Computed values

r2SCAN meta-GGA gives Pb2CdTeSe2 (C2) a volume of 29.2 Å³ per atom.